First-principles data

DFT-PBE run on Nb2ZnBi2 in Immm, no. 71 finished: net magnetic moment μ = 0.0 μB/atom
r²SCAN+rVV10 run on BC3 in R-3m finished: net magnetic moment μ = 0.0 μB/atom
DFT-r2SCAN run on Zr6Rh2Ag in I4/mcm, no. 140 finished: net magnetic moment μ = 0.0 μB/atom
DFT-r2SCAN run on Li6SmRh in P4mm, no. 99 (remark: 4f moments left out) finished: net magnetic moment μ = 0.0 μB/atom
DFT-r2SCAN run on ReRu in Pmma, no. 51 finished: net magnetic moment μ = 0.0 μB/atom
r²SCAN+rVV10 run on LaCdSbO in P4/nmm, no. 129 finished: net magnetic moment μ = 0.0 μB/atom
r²SCAN+U+rVV10 run on spinel MnFe2O4 in Fd-3m, no. 227 finished: net magnetic moment μ = 0.7 μB/atom; vs lab value: saturation moment per atom = 0.714 μB (spinel, 0 K)
DFT-HSE06 run on Li2SrGeO4 in Pc, no. 7 finished: net magnetic moment μ = 0.0 μB/atom